Relaxed structures from a DFT study of Mo on Ag's site at the 1/2⟨110⟩ edge dislocation in Ag (Fm-3m)

They can include metastable forms and reference structures, such as a clean host or a free molecule. Learned potentials proposed many of the starting structures, and made any amorphous part.

The defect in the dipole's cell (Ag743Mo), relaxed in PBEsol with the first 498 atoms held:
744
Lattice="44.7243 0 0 0.0742 28.0606 2.4825 0 0 9.93" pbc="T T T"
Ag 2.851 1.278 0.74
Ag 17.828 1.309 0.727
Ag 5.831 1.37 0.713
Ag 8.823 1.406 0.7
Ag 11.834 1.407 0.698
Ag 14.84 1.382 0.706
Ag 21.371 8.113 0.733
Ag 26.768 0.944 0.816
Ag 29.738 0.881 0.825
Ag 32.713 0.858 0.827
Ag 35.686 0.871 0.828
Ag 38.652 0.923 0.821
Ag 41.619 1.02 0.801
Ag 23.794 1.052 0.793
Ag 44.594 1.149 0.772
Ag 20.813 1.187 0.76
Ag 2.205 8.219 0.763
Ag 18.615 8.267 0.823
Ag 4.942 8.344 0.886
Ag 15.89 8.344 0.969
Ag 7.666 8.354 1.034
Ag 10.408 8.318 1.119
Ag 13.159 8.323 1.093
Ag 7.291 3.689 1.427
Ag 10.323 3.689 1.405
Ag 13.361 3.683 1.412
Ag 16.388 3.652 1.448
Ag 22.384 3.413 1.539
Ag 1.283 3.509 1.516
Ag 19.396 3.549 1.497
Ag 4.277 3.631 1.471
Ag 39.812 10.262 1.542
Ag 28.304 3.215 1.581
Ag 31.247 3.175 1.585
Ag 34.188 3.17 1.587
Ag 37.128 3.201 1.586
Ag 25.353 3.294 1.567
Ag 40.073 3.27 1.574
Ag 43.03 3.377 1.551
Ag 42.62 10.367 1.566
Ag 0.684 10.513 1.605
Ag 3.462 10.659 1.667
Ag 6.243 10.733 1.748
Ag 17.342 10.686 1.708
Ag 42.49 17.479 1.653
Ag 0.55 17.631 1.697
Ag 3.353 17.748 1.724
Ag 6.171 17.817 1.743
Ag 14.646 17.824 1.748
Ag 9.02 10.729 1.817
Ag 11.79 10.718 1.832
Ag 14.562 10.723 1.789
Ag 8.997 17.844 1.758
Ag 11.822 17.844 1.761
Ag 8.808 5.973 2.09
Ag 11.844 5.965 2.076
Ag 14.892 5.957 2.115
Ag 17.975 5.896 2.209
Ag 5.738 5.956 2.161
Ag 41.464 5.625 2.344
Ag 23.972 5.651 2.331
Ag 44.409 5.737 2.311
Ag 21.005 5.773 2.288
Ag 2.676 5.865 2.253
Ag 29.819 5.511 2.363
Ag 32.726 5.492 2.366
Ag 35.631 5.503 2.367
Ag 38.542 5.545 2.361
Ag 26.904 5.562 2.354
Ag 41.173 12.672 2.41
Ag 43.964 12.809 2.443
Ag 7.437 27.154 2.445
Ag 10.408 27.176 2.444
Ag 13.383 27.163 2.445
Ag 2.026 12.96 2.481
Ag 4.818 13.067 2.527
Ag 40.976 19.775 2.482
Ag 40.269 26.726 2.541
Ag 43.249 26.849 2.509
Ag 1.503 26.981 2.479
Ag 19.326 27.015 2.471
Ag 4.472 27.089 2.455
Ag 16.354 27.112 2.452
Ag 7.614 13.105 2.576
Ag 10.404 13.104 2.605
Ag 13.193 13.098 2.594
Ag 15.985 13.076 2.55
Ag 43.745 19.926 2.555
Ag 1.839 20.052 2.575
Ag 4.688 20.14 2.578
Ag 7.549 20.188 2.581
Ag 10.413 20.203 2.584
Ag 13.275 20.193 2.583
Ag 16.134 20.155 2.579
Ag 37.287 26.649 2.564
Ag 1.36 1.215 3.238
Ag 4.34 1.331 3.207
Ag 19.32 1.252 3.226
Ag 7.325 1.394 3.187
Ag 10.328 1.41 3.181
Ag 13.339 1.399 3.183
Ag 16.335 1.353 3.197
Ag 37.033 7.854 3.174
Ag 39.893 7.911 3.177
Ag 42.737 8.008 3.181
Ag 0.821 8.142 3.21
Ag 28.253 0.907 3.305
Ag 31.225 0.865 3.309
Ag 34.2 0.86 3.31
Ag 37.169 0.891 3.308
Ag 25.282 0.993 3.289
Ag 40.134 0.966 3.295
Ag 22.304 1.118 3.26
Ag 43.105 1.082 3.269
Ag 19.987 8.192 3.252
Ag 3.578 8.291 3.299
Ag 42.539 15.107 3.282
Ag 0.601 15.26 3.319
Ag 17.251 8.322 3.375
Ag 6.304 8.363 3.445
Ag 3.395 15.386 3.351
Ag 6.198 15.457 3.383
Ag 9.004 15.478 3.409
Ag 11.808 15.476 3.415
Ag 14.612 15.46 3.395
Ag 0.195 22.325 3.434
Ag 3.134 22.431 3.405
Ag 6.052 22.502 3.391
Ag 8.961 22.537 3.387
Ag 11.866 22.54 3.388
Ag 14.774 22.515 3.392
Ag 17.692 22.455 3.404
Ag 14.527 8.338 3.522
Ag 41.941 22.197 3.485
Ag 9.034 8.334 3.572
Ag 11.785 8.315 3.603
Ag 5.781 3.67 3.93
Ag 8.806 3.692 3.894
Ag 11.843 3.686 3.887
Ag 14.876 3.675 3.91
Ag 23.871 3.349 4.037
Ag 41.549 3.32 4.047
Ag 44.516 3.442 4.017
Ag 20.892 3.481 4.002
Ag 2.778 3.575 3.977
Ag 17.894 3.609 3.955
Ag 38.402 10.228 4.015
Ag 41.218 10.309 4.035
Ag 26.83 3.249 4.058
Ag 29.776 3.19 4.066
Ag 32.718 3.168 4.068
Ag 35.658 3.181 4.069
Ag 38.599 3.23 4.064
Ag 44.016 10.436 4.065
Ag 2.073 10.59 4.115
Ag 41.101 17.405 4.104
Ag 18.733 10.634 4.151
Ag 4.852 10.708 4.189
Ag 15.952 10.715 4.233
Ag 43.88 17.557 4.16
Ag 1.949 17.695 4.195
Ag 4.76 17.789 4.216
Ag 7.584 17.835 4.234
Ag 10.41 17.846 4.244
Ag 13.234 17.837 4.239
Ag 16.056 17.802 4.22
Ag 43.327 24.556 4.23
Ag 1.575 24.684 4.197
Ag 19.252 24.716 4.192
Ag 4.529 24.784 4.176
Ag 7.472 24.844 4.168
Ag 16.298 24.805 4.175
Ag 10.412 24.866 4.168
Ag 13.353 24.854 4.169
Ag 7.633 10.738 4.27
Ag 10.406 10.721 4.314
Ag 13.175 10.72 4.3
Ag 40.337 24.427 4.273
Ag 16.433 5.937 4.64
Ag 7.278 5.972 4.6
Ag 10.327 5.968 4.559
Ag 13.363 5.963 4.571
Ag 19.499 5.839 4.736
Ag 4.199 5.92 4.693
Ag 28.363 5.532 4.842
Ag 31.273 5.498 4.847
Ag 34.178 5.494 4.849
Ag 37.086 5.52 4.848
Ag 25.441 5.602 4.827
Ag 40.001 5.581 4.837
Ag 22.495 5.708 4.795
Ag 42.932 5.678 4.812
Ag 1.173 5.801 4.769
Ag 39.773 12.623 4.877
Ag 42.57 12.736 4.909
Ag 0.633 12.886 4.944
Ag 2.988 27.04 4.948
Ag 5.954 27.127 4.931
Ag 14.869 27.143 4.93
Ag 17.839 27.069 4.942
Ag 8.922 27.17 4.926
Ag 11.896 27.174 4.927
Ag 3.421 13.022 4.986
Ag 17.383 13.045 5.007
Ag 6.216 13.094 5.035
Ag 42.354 19.851 5.01
Ag 38.779 26.68 5.037
Ag 41.759 26.784 5.008
Ag 44.739 26.916 4.976
Ag 20.815 26.952 4.968
Ag 9.01 13.107 5.078
Ag 11.798 13.101 5.087
Ag 14.588 13.092 5.058
Ag 0.425 19.994 5.052
Ag 3.261 20.101 5.06
Ag 6.118 20.168 5.062
Ag 8.981 20.199 5.065
Ag 11.844 20.201 5.067
Ag 14.705 20.178 5.064
Ag 35.791 26.632 5.053
Ag 44.594 1.149 5.736
Ag 20.813 1.187 5.725
Ag 2.851 1.278 5.705
Ag 17.828 1.309 5.692
Ag 5.831 1.37 5.678
Ag 8.823 1.406 5.665
Ag 11.834 1.407 5.663
Ag 14.84 1.382 5.671
Ag 35.602 7.84 5.655
Ag 38.464 7.878 5.658
Ag 41.318 7.954 5.66
Ag 21.371 8.113 5.698
Ag 44.147 8.07 5.673
Ag 2.206 8.219 5.728
Ag 41.145 15.039 5.744
Ag 26.768 0.944 5.781
Ag 29.738 0.881 5.79
Ag 32.713 0.858 5.792
Ag 35.686 0.87 5.793
Ag 38.651 0.923 5.786
Ag 41.619 1.02 5.766
Ag 23.794 1.052 5.758
Ag 18.615 8.267 5.788
Ag 43.932 15.184 5.784
Ag 1.997 15.329 5.818
Ag 4.796 15.429 5.849
Ag 4.942 8.344 5.851
Ag 15.89 8.344 5.934
Ag 16.013 15.44 5.86
Ag 7.601 15.472 5.88
Ag 10.407 15.479 5.898
Ag 13.21 15.471 5.89
Ag 43.437 22.262 5.939
Ag 1.668 22.382 5.9
Ag 4.594 22.471 5.879
Ag 7.507 22.523 5.871
Ag 10.414 22.542 5.87
Ag 13.32 22.531 5.872
Ag 16.231 22.489 5.879
Ag 7.666 8.354 5.999
Ag 40.428 22.137 6.005
Ag 10.408 8.318 6.084
Ag 13.159 8.323 6.058
Ag 4.277 3.631 6.436
Ag 7.291 3.689 6.392
Ag 10.324 3.689 6.37
Ag 13.361 3.683 6.378
Ag 16.388 3.652 6.413
Ag 28.304 3.215 6.546
Ag 25.353 3.294 6.532
Ag 40.073 3.27 6.54
Ag 22.384 3.413 6.504
Ag 43.03 3.377 6.516
Ag 1.283 3.509 6.481
Ag 19.396 3.549 6.462
Ag 39.812 10.262 6.507
Ag 42.62 10.367 6.531
Ag 31.247 3.175 6.55
Ag 34.188 3.17 6.552
Ag 37.128 3.201 6.55
Ag 0.684 10.512 6.57
Ag 3.462 10.659 6.632
Ag 42.49 17.479 6.618
Ag 8.942 24.859 6.65
Ag 6.243 10.733 6.713
Ag 17.343 10.687 6.673
Ag 0.55 17.631 6.662
Ag 3.353 17.748 6.689
Ag 6.171 17.817 6.708
Ag 8.997 17.844 6.723
Ag 11.822 17.844 6.725
Ag 14.646 17.824 6.713
Ag 41.834 24.489 6.733
Ag 0.092 24.622 6.695
Ag 3.054 24.738 6.667
Ag 6.001 24.819 6.653
Ag 14.825 24.834 6.654
Ag 17.773 24.765 6.664
Ag 11.883 24.864 6.651
Ag 9.02 10.73 6.781
Ag 11.79 10.718 6.797
Ag 14.563 10.723 6.754
Ag 38.835 24.379 6.779
Ag 11.843 5.965 7.041
Ag 5.738 5.956 7.126
Ag 8.807 5.973 7.055
Ag 14.893 5.957 7.08
Ag 2.676 5.865 7.218
Ag 17.974 5.896 7.174
Ag 29.819 5.511 7.328
Ag 32.726 5.492 7.331
Ag 35.631 5.503 7.332
Ag 38.542 5.546 7.326
Ag 26.904 5.562 7.319
Ag 41.464 5.625 7.309
Ag 23.972 5.651 7.296
Ag 44.409 5.737 7.276
Ag 21.005 5.773 7.252
Ag 41.173 12.673 7.375
Ag 43.964 12.809 7.408
Ag 2.026 12.96 7.446
Ag 40.976 19.775 7.447
Ag 1.503 26.981 7.444
Ag 19.326 27.015 7.436
Ag 4.472 27.089 7.42
Ag 16.354 27.112 7.416
Ag 7.437 27.154 7.41
Ag 10.408 27.176 7.409
Ag 13.383 27.163 7.411
Ag 4.818 13.067 7.492
Ag 7.614 13.105 7.541
Ag 15.985 13.076 7.515
Ag 43.745 19.926 7.52
Ag 1.839 20.052 7.54
Ag 4.688 20.14 7.543
Ag 7.549 20.188 7.546
Ag 10.413 20.203 7.549
Ag 13.275 20.193 7.548
Ag 16.134 20.155 7.544
Ag 37.287 26.649 7.529
Ag 40.269 26.726 7.506
Ag 43.249 26.849 7.474
Ag 10.404 13.104 7.57
Ag 13.192 13.098 7.559
Ag 10.327 1.41 8.146
Ag 13.339 1.398 8.148
Ag 37.033 7.854 8.139
Ag 39.893 7.911 8.141
Ag 42.737 8.008 8.146
Ag 22.304 1.118 8.225
Ag 43.105 1.082 8.234
Ag 1.36 1.215 8.203
Ag 4.34 1.331 8.172
Ag 19.32 1.252 8.191
Ag 7.325 1.394 8.152
Ag 16.335 1.353 8.162
Ag 0.821 8.142 8.175
Ag 19.987 8.192 8.217
Ag 42.539 15.107 8.247
Ag 28.253 0.907 8.27
Ag 31.225 0.865 8.274
Ag 34.2 0.86 8.275
Ag 37.169 0.891 8.273
Ag 25.282 0.993 8.254
Ag 40.134 0.966 8.26
Ag 3.578 8.291 8.264
Ag 17.251 8.322 8.34
Ag 0.601 15.26 8.284
Ag 3.395 15.386 8.316
Ag 6.198 15.457 8.348
Ag 6.304 8.363 8.41
Ag 9.004 15.478 8.374
Ag 11.808 15.476 8.38
Ag 14.612 15.46 8.36
Ag 41.941 22.198 8.45
Ag 0.196 22.325 8.399
Ag 3.134 22.43 8.37
Ag 6.052 22.502 8.356
Ag 8.961 22.537 8.352
Ag 11.866 22.54 8.353
Ag 14.774 22.515 8.357
Ag 17.692 22.455 8.369
Ag 9.034 8.333 8.537
Ag 14.527 8.338 8.487
Ag 11.785 8.315 8.568
Ag 2.778 3.575 8.942
Ag 17.894 3.609 8.92
Ag 5.782 3.67 8.895
Ag 8.805 3.692 8.86
Ag 11.843 3.686 8.852
Ag 14.877 3.675 8.874
Ag 26.83 3.249 9.023
Ag 29.776 3.19 9.031
Ag 32.718 3.168 9.033
Ag 35.658 3.181 9.034
Ag 38.599 3.23 9.029
Ag 23.871 3.349 9.002
Ag 41.55 3.319 9.012
Ag 44.516 3.442 8.982
Ag 20.893 3.481 8.967
Ag 38.402 10.228 8.98
Ag 41.218 10.309 9
Ag 44.016 10.436 9.03
Ag 2.073 10.59 9.08
Ag 18.732 10.634 9.116
Ag 41.101 17.405 9.068
Ag 43.88 17.557 9.124
Ag 4.529 24.783 9.141
Ag 7.472 24.844 9.133
Ag 16.298 24.805 9.14
Ag 10.413 24.866 9.133
Ag 13.353 24.854 9.134
Ag 4.852 10.708 9.154
Ag 7.633 10.737 9.235
Ag 15.952 10.715 9.198
Ag 1.949 17.695 9.159
Ag 4.761 17.789 9.18
Ag 7.584 17.835 9.198
Ag 10.41 17.847 9.208
Ag 13.234 17.837 9.203
Ag 16.056 17.802 9.184
Ag 40.337 24.427 9.238
Ag 43.327 24.556 9.195
Ag 1.575 24.684 9.162
Ag 19.252 24.716 9.157
Ag 10.405 10.721 9.279
Ag 13.175 10.721 9.265
Ag 10.328 5.968 9.524
Ag 13.363 5.963 9.535
Ag 16.434 5.937 9.606
Ag 7.278 5.973 9.566
Ag 1.173 5.801 9.734
Ag 19.5 5.839 9.701
Ag 4.199 5.92 9.658
Ag 28.363 5.532 9.807
Ag 31.273 5.498 9.812
Ag 34.178 5.494 9.814
Ag 37.086 5.52 9.813
Ag 25.441 5.602 9.792
Ag 40.001 5.581 9.802
Ag 22.495 5.708 9.76
Ag 42.932 5.678 9.777
Ag 39.773 12.623 9.842
Ag 42.57 12.736 9.874
Ag 0.633 12.886 9.909
Ag 44.739 26.916 9.94
Ag 2.988 27.04 9.912
Ag 20.815 26.952 9.932
Ag 5.954 27.127 9.895
Ag 14.869 27.143 9.894
Ag 17.839 27.069 9.906
Ag 8.921 27.17 9.89
Ag 11.896 27.174 9.892
Ag 3.421 13.022 9.951
Ag 17.383 13.045 9.972
Ag 6.216 13.094 10
Ag 9.01 13.106 10.043
Ag 14.588 13.092 10.023
Ag 42.354 19.851 9.974
Ag 0.425 19.994 10.016
Ag 3.261 20.101 10.024
Ag 6.118 20.168 10.026
Ag 8.981 20.199 10.029
Ag 11.844 20.201 10.031
Ag 14.705 20.178 10.028
Ag 35.791 26.632 10.017
Ag 38.779 26.68 10.001
Ag 41.759 26.784 9.972
Ag 11.798 13.101 10.052
Ag 35.602 7.84 10.62
Ag 38.464 7.878 10.623
Ag 41.318 7.954 10.625
Ag 44.147 8.07 10.638
Ag 41.145 15.039 10.708
Ag 43.932 15.184 10.748
Ag 1.997 15.329 10.782
Ag 4.796 15.429 10.813
Ag 16.014 15.439 10.824
Ag 7.601 15.472 10.844
Ag 4.595 22.471 10.843
Ag 7.507 22.523 10.835
Ag 10.414 22.542 10.834
Ag 13.32 22.531 10.836
Ag 16.231 22.489 10.843
Ag 10.406 15.479 10.862
Ag 13.21 15.471 10.854
Ag 43.437 22.262 10.903
Ag 1.668 22.382 10.864
Ag 40.428 22.137 10.969
Ag 3.054 24.739 11.631
Ag 6.002 24.819 11.617
Ag 14.825 24.834 11.618
Ag 17.773 24.765 11.628
Ag 8.943 24.859 11.614
Ag 11.883 24.864 11.615
Ag 38.835 24.379 11.743
Ag 41.834 24.489 11.697
Ag 0.092 24.622 11.659
Ag 28.517 10.227 1.527
Ag 31.338 10.197 1.511
Ag 34.165 10.188 1.511
Ag 36.991 10.206 1.524
Ag 25.704 10.294 1.551
Ag 22.903 10.406 1.585
Ag 20.121 10.562 1.634
Ag 39.716 17.345 1.584
Ag 25.841 17.372 1.584
Ag 23.049 17.517 1.653
Ag 20.265 17.665 1.698
Ag 17.461 17.769 1.725
Ag 30.029 19.677 2.221
Ag 32.773 19.717 2.153
Ag 35.519 19.69 2.204
Ag 32.761 12.556 2.335
Ag 38.246 19.676 2.344
Ag 27.156 12.62 2.383
Ag 29.957 12.576 2.351
Ag 35.566 12.557 2.351
Ag 38.372 12.588 2.378
Ag 24.356 12.707 2.42
Ag 27.311 19.677 2.356
Ag 21.567 12.853 2.459
Ag 18.779 12.996 2.499
Ag 24.582 19.808 2.487
Ag 25.292 26.752 2.534
Ag 22.303 26.886 2.503
Ag 21.807 19.959 2.551
Ag 18.986 20.08 2.572
Ag 31.273 26.627 2.573
Ag 34.29 26.626 2.573
Ag 28.276 26.662 2.563
Ag 31.307 7.84 3.169
Ag 34.171 7.832 3.17
Ag 25.596 7.936 3.178
Ag 28.447 7.87 3.172
Ag 22.767 8.041 3.195
Ag 31.379 14.931 3.154
Ag 34.163 14.929 3.152
Ag 36.955 14.932 3.188
Ag 25.786 15.012 3.243
Ag 28.585 14.973 3.172
Ag 39.751 14.985 3.238
Ag 23 15.147 3.287
Ag 20.211 15.297 3.324
Ag 17.414 15.407 3.36
Ag 20.632 22.356 3.43
Ag 23.608 22.229 3.48
Ag 26.645 22.113 3.566
Ag 38.894 22.092 3.571
Ag 29.735 22.069 3.655
Ag 32.768 22.064 3.682
Ag 35.814 22.06 3.653
Ag 30 17.317 3.94
Ag 32.772 17.316 3.916
Ag 29.927 10.208 4
Ag 32.752 10.187 3.991
Ag 35.577 10.194 3.999
Ag 24.3 10.34 4.049
Ag 27.109 10.254 4.021
Ag 27.235 17.334 4.012
Ag 35.541 17.3 3.952
Ag 38.32 17.309 4.024
Ag 21.511 10.483 4.09
Ag 24.448 17.439 4.098
Ag 21.669 17.593 4.162
Ag 18.871 17.722 4.194
Ag 22.226 24.588 4.224
Ag 34.295 24.34 4.347
Ag 28.227 24.361 4.32
Ag 37.327 24.351 4.318
Ag 25.215 24.461 4.269
Ag 31.258 24.35 4.351
Ag 34.153 19.711 4.649
Ag 31.401 19.713 4.655
Ag 36.887 19.675 4.75
Ag 28.556 12.591 4.846
Ag 31.359 12.561 4.822
Ag 34.162 12.557 4.822
Ag 36.969 12.568 4.845
Ag 28.666 19.692 4.772
Ag 25.755 12.652 4.884
Ag 22.962 12.779 4.921
Ag 25.945 19.736 4.915
Ag 39.61 19.71 4.901
Ag 20.174 12.93 4.96
Ag 23.196 19.885 5.009
Ag 20.399 20.025 5.048
Ag 26.784 26.703 5.032
Ag 23.796 26.818 5.003
Ag 17.561 20.122 5.058
Ag 29.771 26.644 5.05
Ag 32.783 26.625 5.058
Ag 29.978 14.943 5.643
Ag 32.767 14.933 5.63
Ag 35.558 14.927 5.649
Ag 29.877 7.849 5.652
Ag 32.739 7.831 5.653
Ag 27.02 7.896 5.657
Ag 24.177 7.982 5.667
Ag 27.186 14.977 5.691
Ag 38.352 14.95 5.696
Ag 24.394 15.075 5.748
Ag 21.605 15.224 5.789
Ag 18.814 15.359 5.825
Ag 22.112 22.296 5.935
Ag 19.158 22.41 5.896
Ag 25.121 22.167 6
Ag 28.192 22.081 6.104
Ag 37.351 22.067 6.101
Ag 31.249 22.065 6.161
Ag 34.292 22.065 6.157
Ag 31.389 17.313 6.415
Ag 34.153 17.309 6.411
Ag 28.517 10.22 6.492
Ag 31.339 10.194 6.476
Ag 34.164 10.19 6.476
Ag 36.991 10.206 6.489
Ag 25.703 10.29 6.516
Ag 22.904 10.409 6.55
Ag 28.615 17.313 6.47
Ag 36.93 17.297 6.465
Ag 39.711 17.345 6.549
Ag 25.834 17.374 6.548
Ag 20.122 10.561 6.6
Ag 23.061 17.515 6.619
Ag 20.271 17.664 6.661
Ag 17.466 17.768 6.691
Ag 23.72 24.519 6.727
Ag 20.735 24.656 6.688
Ag 32.774 24.342 6.834
Ag 35.814 24.343 6.819
Ag 26.719 24.407 6.775
Ag 29.74 24.356 6.818
Ag 32.775 19.716 7.117
Ag 30.03 19.695 7.186
Ag 35.523 19.693 7.17
Ag 27.154 12.612 7.346
Ag 29.957 12.571 7.313
Ag 32.761 12.556 7.304
Ag 35.565 12.558 7.313
Ag 38.372 12.588 7.344
Ag 27.309 19.695 7.331
Ag 38.248 19.676 7.308
Ag 24.357 12.708 7.388
Ag 21.568 12.854 7.422
Ag 24.576 19.807 7.45
Ag 18.78 12.996 7.466
Ag 21.805 19.96 7.517
Ag 18.983 20.079 7.537
Ag 31.275 26.63 7.538
Ag 34.287 26.623 7.538
Ag 28.276 26.665 7.529
Ag 25.289 26.756 7.501
Ag 22.306 26.883 7.467
Ag 31.306 7.838 8.134
Ag 34.171 7.832 8.134
Ag 25.597 7.934 8.143
Ag 28.447 7.867 8.139
Ag 28.582 14.945 8.146
Ag 31.373 14.934 8.114
Ag 34.162 14.928 8.117
Ag 22.767 8.042 8.159
Ag 36.954 14.932 8.154
Ag 25.789 15.014 8.204
Ag 39.75 14.985 8.203
Ag 22.999 15.146 8.251
Ag 20.211 15.297 8.291
Ag 17.415 15.407 8.325
Ag 23.611 22.228 8.446
Ag 20.63 22.357 8.395
Ag 26.65 22.121 8.532
Ag 38.894 22.092 8.535
Ag 29.717 22.065 8.62
Ag 32.768 22.064 8.646
Ag 35.817 22.061 8.621
Ag 29.995 17.303 8.934
Ag 32.771 17.314 8.893
Ag 35.541 17.3 8.911
Ag 29.927 10.207 8.964
Ag 32.753 10.184 8.957
Ag 35.577 10.195 8.964
Ag 24.299 10.338 9.014
Ag 27.109 10.253 8.985
Ag 27.226 17.325 9.003
Ag 38.32 17.309 8.99
Ag 21.511 10.485 9.054
Ag 24.446 17.439 9.074
Ag 21.667 17.594 9.123
Ag 18.872 17.722 9.16
Ag 25.215 24.46 9.235
Ag 22.226 24.589 9.188
Ag 31.255 24.343 9.313
Ag 34.295 24.341 9.311
Ag 28.227 24.364 9.284
Ag 37.328 24.351 9.284
Ag 31.404 19.718 9.615
Ag 34.152 19.709 9.611
Ag 28.668 19.658 9.75
Ag 36.888 19.673 9.716
Ag 28.556 12.591 9.813
Ag 31.358 12.562 9.787
Ag 34.162 12.556 9.788
Ag 36.967 12.569 9.81
Ag 25.756 12.653 9.85
Ag 22.963 12.777 9.887
Ag 20.176 12.931 9.926
Ag 25.941 19.744 9.873
Ag 39.611 19.71 9.866
Ag 23.196 19.886 9.976
Ag 20.397 20.025 10.012
Ag 17.56 20.122 10.024
Ag 29.773 26.64 10.017
Ag 32.781 26.622 10.022
Ag 26.784 26.701 9.999
Ag 23.796 26.818 9.968
Ag 32.738 7.832 10.618
Ag 27.02 7.897 10.623
Ag 29.876 7.851 10.618
Ag 24.178 7.982 10.633
Ag 32.765 14.932 10.594
Ag 35.555 14.927 10.614
Ag 29.974 14.957 10.615
Ag 38.351 14.95 10.661
Ag 27.192 14.992 10.661
Ag 24.396 15.073 10.712
Ag 21.61 15.225 10.754
Ag 18.816 15.36 10.79
Ag 22.11 22.298 10.897
Ag 19.157 22.41 10.862
Ag 25.116 22.172 10.968
Ag 28.191 22.071 11.064
Ag 31.256 22.068 11.127
Ag 34.286 22.062 11.121
Ag 37.35 22.066 11.067
Mo 28.614 17.316 11.433
Ag 31.382 17.312 11.378
Ag 34.165 17.308 11.375
Ag 36.936 17.296 11.431
Ag 26.723 24.396 11.741
Ag 23.715 24.525 11.693
Ag 20.734 24.657 11.653
Ag 29.737 24.347 11.783
Ag 32.779 24.348 11.8
Ag 35.812 24.34 11.783
